First-principles data

We ran ωB97X-D3(BJ) on gaseous W(OH)4⁻ (doublet, anion of: tetrahydroxotungsten) and found that its net Hirshfeld charge on the W atom is 0.17 e, its Hirshfeld charge per hydroxo ligand is -0.29 e, its Hirshfeld spin on W is 0.81 and its integrated spin density per hydroxyl ligand (Hirshfeld partitioning) is 0.05.

When gaseous MoH2F⁻ (quintet, anion of: fluorodihydridomolybdenum) is calculated with ωB97X-D3(BJ), the net Hirshfeld charge on the Mo atom is -0.01 e, the Hirshfeld partial charge on each hydrogen atom is -0.27 e, the net Hirshfeld charge on the F atom is -0.46 e, the Hirshfeld spin on Mo is 3.81, the Hirshfeld spin population on each H atom is 0.05 and the Hirshfeld spin on F is 0.08.

We ran optB88-vdW//PBE0-D3(BJ) on the gas-phase reaction OCHNCO → NCHO + CO (remark: not checked against measurements) and found that its ΔrH(298 K) is 382.4 kJ/mol.

When an In atom (neighbours O at 2.00, 2.01, 2.03 and 2.09 Å; nearest metal Zn at 3.04 Å; 1.96 Å from the defect) at an O vacancy (charge +2; the missing O was bonded to 2 In and 1 Zn; nearest metals In at 2.0 Å, In at 2.1 Å, Zn at 2.8 Å, Zn at 3.5 Å and Ga at 3.6 Å) in InGaZnO₄ in the amorphous phase is calculated with r2SCAN (remark: not checked against measurements; a learned potential made the glass; includes a lasting rearrangement of the glass; without the cell's charged background, about 0.2 eV higher per unit of positive charge; with the core hole its sign may differ), the initial-state In 1s binding energy relative to the average for indium in the defect-free film is 0.41 eV and the ΔEB(In 1s, initial state) with respect to the same site in the defect-free cell is 0.84 eV.

When the gas-phase reaction GeMe(OMe)3 → GeMe(OMe)2 + OMe is calculated with a collision-limit estimate on r2SCAN-D4//PBE0-D3(BJ) (remark: not checked against measurements), the log10 of an upper bound on the high-pressure rate constant in s⁻¹ at 200 °C is -19.7, the log10 of an upper bound on the high-pressure rate constant in s⁻¹ at 300 °C is -12.9 and the log10 of an upper bound on the high-pressure rate constant in s⁻¹ at 400 °C is -8.1.

When tungsten (Im3̄m, no. 229) (in biaxial tension in (100), equal strains in the plane, free along its normal) is calculated with r2SCAN, the strain energy at 9.5% biaxial strain is 428.8 meV atom⁻¹ and the strain energy at 10% biaxial strain is 462.9 meV atom⁻¹.

We ran r2SCAN on the Cu(Zr) defect in zirconium (P6₃/mmc, no. 194) and found that its local magnetic moment on Cu is 0.0 μ_B, its V_rel is -13.1 Å3 and its minimum Cu-Zr distance is 3.10 Å.

We ran RPBE on r2SCAN geometries on substitutional Al on the Ta site in amorphous Ru₅₀Ta₅₀ (mean over sites) (remark: the same calculation in r2SCAN missed its lab check; a learned potential made the glass; only 1 site gave a value; sites were chosen for an easy hop of the host's atom) and found that its excess activation energy of vacancy-mediated hopping over Ta's own (hop barrier difference less vacancy binding) is -0.98 eV.

When the aqueous conversion of [Hg(C3H4N2)(OH)(H2O)]⁺ (T-shaped, singlet, ligand bound by 1 ring N, protonated at ring N) to [Hg(C3H4N2)(OH)]⁺ (linear, singlet, ligand bound by 1 ring N, protonated at ring N) (balanced by liquid water; ligand, in any protonation state: imidazole) is calculated with PBE0-D3(BJ)/SMD//B3LYP-D4 with no outer waters (remark: not checked against measurements), the standard Gibbs free energy change at 25 °C is -5.2 kJ/mol.

When CH₃O(ads) → CH₃(ads) + O(ads) on Si-terminated IrSi(011) (axes b < a < c) is calculated with RPBE//rev-vdW-DF2, the barrier height from the adsorbed reactant to the transition state is 2.40 eV.

We ran ωB97M-V with measured sublimation enthalpies and rev-vdW-DF2's formation energy of the solid on the reaction 2 RuCl2(CO)3(g) + 13/3 SiH3N(CH3)2(g) → Ru2Si3(s) + 4/3 SiHCl3(g) + 13/3 CH3NCH2(g) + 6 CO(g) + 8 H2(g) (remark: this method missed its lab check) and found that its change in enthalpy on reaction, ΔH, at 298 K is 0.63 eV.

We ran r2SCAN on Au(Mo)-Va(Mo) in molybdenum (in the lowest form on its migration path) (remark: the same calculation in PBEsol missed its lab check) and found that its V_rel is -4.9 Å3.

We ran scalar-relativistic r2SCAN on the F–V pair (neutral atoms, isolated) (lowest electronic state found, head-on collision, by centre-of-mass energy) (remark: not checked against measurements) and found that its minimum interatomic separation R_min in a collision at 300 eV is 0.567 Å, its minimum interatomic separation R_min in a collision at 1000 eV is 0.3832 Å and its minimum interatomic separation R_min in a collision at 3000 eV is 0.2367 Å.

When Mg(Si)-N(O) in quartz (silica) (P3₂21, no. 154) (charge 0, spin 1/2, about C1 symmetry) is calculated with PBEsol on HSE06 geometries, the total spin population on the Mg atoms is 0.00 electrons, the total spin population on the N atoms is 0.65 electrons, the total spin population on the O atoms is 0.32 electrons and the total spin population on the Si atoms is 0.03 electrons.

When wurtzite-structure AlN containing 4.17 at.% lithium and 4.17 at.% vanadium relative to total cations (stress-free, one quasi-random Al44Li2V2N48 cell, single domain) is calculated with r2SCAN (remark: not checked against measurements), the piezoelectric stress coefficient e33 is 1.56 C m⁻², the piezoelectric stress coefficient e31 is -0.55 C m⁻², the piezoelectric stress coefficient e15 is -0.25 C m⁻² and the thin-film piezoelectric stress constant e31,f (clamped) is -1.03 C m⁻².

We ran ωB97M-V//PBE0-D3(BJ) on the gas-phase reaction MoOCl4 + NH3 → MoOCl3(NH2) + HCl (remark: not checked against measurements) and found that its ΔH_rxn at 298 K is 18.5 kJ/mol, its ΔG (298 K, 1 bar) is 14 kJ/mol, its ΔG (500 K, 1 bar) is 10 kJ/mol and its ΔG (700 K, 1 bar) is 7 kJ/mol.

When the gas-phase dissociative ionization e⁻ + PhCHO → Ph + HCO⁺ + 2 e⁻ (parent molecule: benzaldehyde) is calculated with CCSD(T)//ωB97X-D3(BJ), the reaction threshold energy from thermochemistry at 0 K is 12.34 eV.

When an ordered monolayer of the thiol C6HF5S (R-SH → RS* + H*, R = pentafluorophenyl, H* on a surface anion) on bare (0001) surface of α-Al₂O₃ is calculated with optB88-vdW on rev-vdW-DF2 geometries (remark: not checked against measurements; a small difference, which magnifies errors; at one density or more, a surface atom has sunk, which raises the work function, and another form may be as low), the energy change per molecule added on taking the packing density from 2.04 to 2.56 per nm² (negative if energy is released) is -1.8 eV.

When decomposition of adsorbed Hf(NH₂)Cl₄ to adsorbed HfCl₄ and adsorbed NH₂ on Hf/N-terminated HfN(100) is calculated with r2SCAN+rVV10//rev-vdW-DF2 (remark: the same calculation in rev-vdW-DF2 missed its lab check; the program warned about an electronic state), the barrier height from the adsorbed reactant to the transition state is 1.15 eV.

When a stack of α-In2Se3 (fourfold side down), α-In2Se3 (fourfold side down) and α-In2Se3 (fourfold side up) (bottom to top) in AbBcA CaAbC BaCcB stacking (sites lettered from the bottom, anions in capitals) is calculated with rev-vdW-DF2 with spin-orbit coupling (remark: not checked against measurements; rough, as the gap is nearly or fully closed), the valence band maximum with respect to the top-side vacuum level, at 0.38 of the Γ→K distance is -5.205 eV, the contribution of layer 1 from the bottom to the valence band maximum is 0.00 %, the contribution of layer 2 from the bottom to the valence band maximum is 52 %, the contribution of layer 3 from the bottom to the valence band maximum is 47 %, the conduction-band minimum (CBM) located 0.04 of the way from Γ to K, measured from the upper-surface vacuum level is -5.218 eV and the fraction of the CBM probability density in layer 1 from the bottom is 6 %.

We ran LDA on neodymium-doped wurtzite GaN (25% of cation sites) (stress-free, one quasi-random Ga36Nd12N48 cell, single domain) (remark: the same calculation in r2SCAN+rVV10 missed its lab check) and found that its d33 piezoelectric coefficient is 9.4 pm/V, its d31 piezoelectric coefficient is -4.9 pm/V, its d15 piezoelectric coefficient is -7.6 pm/V and its effective piezoelectric coefficient d33,f of a clamped film along c is 5.06 pm/V.

When a single N-for-Si substitution in the terminating Si plane of NbSi₂(101̄2) (N relaxes off the site) is calculated with rev-vdW-DF2, the signed vertical distance of N above the clean slab's top atoms is 0.28 Å, the N offset from the lattice site is 1.57 Å, the shortest N–Nb distance is 1.89 Å, the AIM atomic charge q_N is -1.13 e and the maximum displacement of the host atoms is 0.69 Å.

We ran HSE06 on r2SCAN geometries on an O atom (bonded to 1 Ga and 3 Zn; 3.42 Å from the defect) at an O vacancy (charge 0; the missing O was bonded to 1 In and 2 Zn; nearest metals In at 1.2 Å, Zn at 2.3 Å, Zn at 2.4 Å, In at 3.0 Å and Zn at 3.1 Å) in non-crystalline In–Ga–Zn oxide with [In]:[Ga]:[Zn] = 2:1:3 (remark: such values missed their lab check; a learned potential made the glass; includes a lasting rearrangement of the glass) and found that its C_Q (e²qQ/h) of ¹⁷O is 3.70 MHz.

When H₂ adsorbed at the (011) face of PtSi with Si termination (axis convention b < a < c) is calculated with rev-vdW-DF2, the intra-adsorbate H–H bond length is 0.75 Å.